First-principles data

crystal, symmetry, functional, remark, mixing energy relative to Ag4TeSe5 and Ag4TeS5 in the I4/m structure [meV per atom]
Ag4TeSe2S3, C2/m, GGA-PBEsol, doubtful: the cell and its end members may not have kept one structure, 4.124